Calculated properties

cubic GaN by GGA-PBE -> mass density 5.907 g cm⁻³, average distance from each atom to its closest neighbor 1.970 Å, lattice parameter a 4.549 Å, average nearest-neighbor distance around Ga (CN = 4) 1.970 Å; vs experiment: density = 6.095 g/cm³ (zincblende), a = 4.52 Å (β)
Sc4AlGaN6 (P4/nmm, tetragonal), periodic 2/2 multilayer by GGA-PBEsol -> mass density 4.730 g cm⁻³, average distance from each atom to its closest neighbor 2.123 Å, lattice parameter a 3.113 Å, length of lattice vector c 26.13 Å, average nearest-neighbor distance around Ga (CN = 6) 2.189 Å, average nearest-neighbor distance around Al (CN = 6) 2.156 Å
rock-salt HfC (Fm-3m, cubic) by GGA-PBE -> mass density 12.61 g cm⁻³, average distance from each atom to its closest neighbor 2.323 Å, lattice parameter a 4.647 Å, average nearest-neighbor distance around C (CN = 6) 2.323 Å; vs experiment: density = 12.7 g/cm³ (ceramic, 298 K), a = 4.64 Å
Pb2SiGeC4 (P3m1, trigonal), periodic 2/2 multilayer by GGA-PBE -> mass density 7.867 g cm⁻³, average distance from each atom to its closest neighbor 2.027 Å, lattice parameter a 3.454 Å, length of lattice vector c 23.01 Å, average nearest-neighbor distance around Si (CN = 4) 2.017 Å, average nearest-neighbor distance around Ge (CN = 4) 2.056 Å